orthorhombic intermetallic Sm3Zn11 (Immm, orthorhombic) by r2SCAN → average Bader charge of Sm 1.44 e, average Bader charge of Zn -0.39 e
Pb3As2Se6 (P-3) by r²SCAN+rVV10 → average Bader charge of Pb 0.99 e, average Bader charge of As 0.48 e, average Bader charge of Se -0.65 e
monoclinic Tl3Nd2YTe6 (thallium neodymium yttrium telluride) (C2/m, monoclinic) by r²SCAN+rVV10 → average Bader charge of Tl 0.50 e, average Bader charge of Nd 1.75 e, average Bader charge of Y 1.85 e, average Bader charge of Te -1.14 e
orthorhombic Ir2 Mg2 Rh1 Sn1 Y3 (Amm2, orthorhombic) by r2SCAN → average Bader charge of Y 1.66 e, average Bader charge of Mg 1.44 e, average Bader charge of Rh -2.55 e, average Bader charge of Ir -2.59 e, average Bader charge of Sn -0.14 e
Fe4Ta2O9 (Cc) by r²SCAN+U → average Bader charge of Fe 1.49 e, average Bader charge of Ta 2.96 e, average Bader charge of O -1.32 e
tetragonal intermetallic BaMgAu2In (I-4m2, tetragonal) by r2SCAN → average Bader charge of Ba 1.31 e, average Bader charge of Mg 1.47 e, average Bader charge of Au -1.45 e, average Bader charge of In 0.12 e
cubic Zr4Mn7Ge6 (zirconium manganese germanide) (Im-3m, cubic) by r2SCAN → average Bader charge of Zr 1.41 e, average Bader charge of Mn 0.10 e, average Bader charge of Ge -1.06 e
tetragonal Pt7InAs2 (platinum indium arsenide) (I4/mmm, tetragonal) by r2SCAN → average Bader charge of Pt -0.30 e, average Bader charge of In 1.18 e, average Bader charge of As 0.46 e
In4Br3F (Pmn21) by r²SCAN+rVV10 → average Bader charge of In 0.72 e, average Bader charge of Br -0.68 e, average Bader charge of F -0.83 e
tetragonal intermetallic Ca3ZrZn4 (P4/mmm, tetragonal) by r2SCAN → average Bader charge of Ca 1.28 e, average Bader charge of Zr 1.15 e, average Bader charge of Zn -1.25 e
tetragonal intermetallic Zn5Al4 (I4/mmm, tetragonal) by r2SCAN → average Bader charge of Zn -0.36 e, average Bader charge of Al 0.45 e
Ba3Mg2PuO9 (P-3m1) by r2SCAN → average Bader charge of Ba 1.59 e, average Bader charge of Mg 1.75 e, average Bader charge of Pu 2.67 e, average Bader charge of O -1.22 e
Y2MgIr2 (Immm) by r2SCAN → average Bader charge of Y 1.65 e, average Bader charge of Mg 1.47 e, average Bader charge of Ir -2.39 e
orthorhombic intermetallic WCr2Al (Imm2, orthorhombic) by r2SCAN → average Bader charge of W -1.17 e, average Bader charge of Cr 0.05 e, average Bader charge of Al 1.07 e
Sc2Ni3Al5 (Cmc21) by r2SCAN → average Bader charge of Sc 1.51 e, average Bader charge of Ni -2.99 e, average Bader charge of Al 1.19 e
triclinic Ba1 F7 P1 (P-1, triclinic) by r2SCAN → average Bader charge of Ba 1.77 e, average Bader charge of P 4.00 e, average Bader charge of F -0.82 e
Rh4GaGe3 (R3) by r2SCAN → average Bader charge of Rh -0.46 e, average Bader charge of Ga 0.62 e, average Bader charge of Ge 0.41 e
monoclinic intermetallic Sr5Ni2Zn5 (C2/m, monoclinic) by r2SCAN → average Bader charge of Sr 1.27 e, average Bader charge of Ni -0.96 e, average Bader charge of Zn -0.89 e
orthorhombic intermetallic LaMg4Rh (Pmma, orthorhombic) by r2SCAN → average Bader charge of La 1.06 e, average Bader charge of Mg 0.80 e, average Bader charge of Rh -4.26 e
monoclinic Cs2Rb3TlCl6 (cesium rubidium thallium chloride) (C2/m, monoclinic) by r²SCAN+rVV10 → average Bader charge of Cs 0.85 e, average Bader charge of Rb 0.85 e, average Bader charge of Tl 0.73 e, average Bader charge of Cl -0.83 e
orthorhombic KZnAuTe2 (potassium zinc gold telluride) (Cmme, orthorhombic) by r²SCAN+rVV10 → average Bader charge of K 0.84 e, average Bader charge of Zn 0.59 e, average Bader charge of Au -0.24 e, average Bader charge of Te -0.59 e
kagome Fe3Sn2 by r2SCAN → average Bader charge of Fe 0.02 e, average Bader charge of Sn -0.03 e
monoclinic Bi3MoO7 (bismuth molybdenum oxide) (C2, monoclinic) by r²SCAN+U → average Bader charge of Bi 1.97 e, average Bader charge of Mo 2.64 e, average Bader charge of O -1.22 e
LaMgSi (C2/m) by r2SCAN → average Bader charge of La 1.23 e, average Bader charge of Mg 0.95 e, average Bader charge of Si -2.18 e